DFT results

According to r2SCAN+D3(BJ)-ATM, Bi substituting for Te in WMoS3Te (space group R3m) (1 in 4) (remark: doubtful: the moment doesn't fit the electron count, so bands are partly filled on this k-mesh) has a net spin moment of the cell of 0.619 μB and a largest spin moment on one atom of 0.100 μB.

At the HSE06 level, W5Ag(0 1 0) surface (space group #65) (13.9 Å film) shows a calculated band gap of 0.00 eV.

At the PBEsol level, NiAg7 (space group #225) (remark: doubtful) shows a density of states within about 0.4 eV of the Fermi level of 0.369 states/eV per atom.

At the PBEsol level, HgZn2S2Te(1 0 0) surface (space group #44) (6.0 Å film) shows an ionization energy of 5.49 eV.